DFT results

compound, case, theory, remark, result
one additional Ag atom in normal-density a-SiO2 (bond-switching model), "net charge 0, mean of per-cell minimum-energy sites", r2SCAN meta-GGA, the glass is a bond-switching model, q_Bader(Ag) 0.10 e; net spin moment 1 Bohr magnetons
extra Ag atom in fluorosilicate glass (SiOF) with 7% F, "charge: +1, configurational average over supercells", r2SCAN meta-GGA, the glass is a bond-switching model, Bader charge on the silver (Ag) atom before migration 0.79 e; total magnetic moment in the initial state of migration 0.0 Bohr magnetons; nearest-neighbor distance of Ag in the initial state of migration 2.37 angstrom; strain energy of the glass in the initial state of migration 0.34 eV